Simulation summary

Task: estimate the RPBE on rescaled rev-vdW-DF2 geometries result for one Zn_Si substitutional defect at 5.1 Å depth under the C49-TiSi2(021) surface with Si termination (axes a < c < b) (remark: the same calculation in rev-vdW-DF2 missed its lab check on pure metals; the real surface would probably be partly covered by its own adatoms).
Answer: substitution energy (Zn taken from solid Zn, Si returned to solid Si) 0.54 eV

Task: estimate the BEEF-vdW on rescaled rev-vdW-DF2 geometries result for Ir-for-Si substitution at one site in the top plane of the Si-terminated hexagonal MoSi2(10-11) surface (remark: the same calculation in rev-vdW-DF2 missed its lab check on pure metals; metastable, as a structure with a displaced host atom lies lower).
Answer: substitution energy (Ir taken from solid Ir, Si returned to solid Si) 1.22 eV and segregation energy (from the like site 4.5 Å deep, negative if this site is favored) -0.59 eV

Q: What does r2SCAN give for substitutional tin on an ruthenium site in a-Ru46W28N26 (mean over sites) (remark: not checked against measurements; a learned potential made the glass; only 2 sites gave a value)?
A: The substitution energy (against bulk Sn and bulk Ru) is 0.03 eV.

Q: What does RPBE on r²SCAN geometries give for substitutional beryllium on an tantalum site in a-Ta4N (mean over sites) (remark: not checked against measurements; a learned potential made the glass)?
A: The substitution energy (against bulk Be and bulk Ta) is 0.64 eV.

Task: estimate the PBEsol on r²SCAN geometries result for substitutional germanium on an molybdenum site in a-MoN (mean over sites) (remark: not checked against measurements; a learned potential made the glass).
Answer: substitution energy (against bulk Ge and bulk Mo) 2.17 eV

Q: What does rev-vdW-DF2 give for Mg_Ti in TiSi(210) (Si/Ti-terminated, site depth 0.4 Å) (axes b < c < a) (remark: this method missed its lab check on pure metals)?
A: The substitution energy (Mg taken from solid Mg, Ti returned to solid Ti) is 0.79 eV and the segregation energy (from the like site 5.1 Å deep, negative if this site is favored) is -1.51 eV.

Q: What does rev-vdW-DF2 give for Mo_Si in NiSi(010) (Ni/Si-terminated, site depth 1.6 Å) (axes b < a < c) (remark: this method missed its lab check on pure metals; a host atom moved far off its site; metastable, as a structure with a displaced host atom lies lower)?
A: The substitution energy (Mo taken from solid Mo, Si returned to solid Si) is 1.76 eV and the segregation energy (from the like site 5.0 Å deep, negative if this site is favored) is -1.18 eV.

Q: What does rev-vdW-DF2 give for Rh in place of one Ru atom in the top plane of the Ru(10-10) surface (remark: this method missed its lab check on pure metals)?
A: The substitution energy (Rh taken from solid Rh, Ru returned to solid Ru) is -0.39 eV and the segregation energy (from the like site 4.6 Å deep, negative if this site is favored) is -0.33 eV.

Task: estimate the RPBE on rescaled rev-vdW-DF2 geometries result for H in place of one Cu atom 1.2 Å below the Cu(110) surface (H sits at the side of the vacancy, whose formation is included) (remark: the same calculation in rev-vdW-DF2 missed its lab check on pure metals; metastable, as a structure with a displaced host atom lies lower).
Answer: substitution energy (H taken from gaseous ½ H2, Cu returned to solid Cu) 0.89 eV and segregation energy (from the like site 3.7 Å deep, negative if this site is favored) -0.42 eV

Q: What does rev-vdW-DF2 give for a single Mg-for-Ta substitution 0.6 Å deep in the N-terminated ε-TaN(10-11) slab (remark: this method missed its lab check on pure metals)?
A: The substitution energy (Mg taken from solid Mg, Ta returned to solid Ta) is -0.16 eV and the segregation energy (from the like site 3.7 Å deep, negative if this site is favored) is -1.45 eV.

Q: What does r²SCAN+rVV10 on rescaled rev-vdW-DF2 geometries give for Sc in place of one Ru atom 4.2 Å below the Ru/Si-terminated CsCl-type RuSi(110) surface (remark: the same calculation in rev-vdW-DF2 missed its lab check on pure metals)?
A: The substitution energy (Sc taken from solid Sc, Ru returned to solid Ru) is 1.67 eV.

Task: estimate the r²SCAN+rVV10 on rescaled rev-vdW-DF2 geometries result for Nb in place of one Si atom 5.6 Å below the Si-terminated ZrSi2(021) surface (axes c < a < b, Nb relaxes off the site) (remark: the same calculation in rev-vdW-DF2 missed its lab check on pure metals).
Answer: substitution energy (Nb taken from solid Nb, Si returned to solid Si) 1.65 eV

Task: estimate the rev-vdW-DF2 result for Sc in place of one Ir atom 0.7 Å below the stepped Ir(211) surface (remark: this method missed its lab check on pure metals).
Answer: substitution energy (Sc taken from solid Sc, Ir returned to solid Ir) -3.04 eV and segregation energy (from the like site 4.6 Å deep, negative if this site is favored) -1.06 eV

Q: What does RPBE on rescaled rev-vdW-DF2 geometries give for Ir on one Ti site 2.2 Å below the TiN(100) surface (remark: the same calculation in rev-vdW-DF2 missed its lab check on pure metals)?
A: The substitution energy (Ir taken from solid Ir, Ti returned to solid Ti) is 6.21 eV and the segregation energy (from the like site 4.2 Å deep, negative if this site is favored) is -0.43 eV.

Q: What does rev-vdW-DF2 give for substitutional In on one Sc site 4.8 Å below the Sc-terminated ScSi(010) surface (axes c < a < b) (remark: this method missed its lab check on pure metals)?
A: The substitution energy (In taken from gaseous InH3 minus 3/2 H2, Sc returned to solid Sc) is 0.72 eV.

Q: What does BEEF-vdW on rescaled rev-vdW-DF2 geometries give for one Rh atom filling a single Mo vacancy 0.6 Å beneath the Si-terminated (110) facet of Mo3Si (remark: the same calculation in rev-vdW-DF2 missed its lab check on pure metals)?
A: The substitution energy (Rh taken from solid Rh, Mo returned to solid Mo) is -0.30 eV and the segregation energy (from the like site 4.1 Å deep, negative if this site is favored) is -0.88 eV.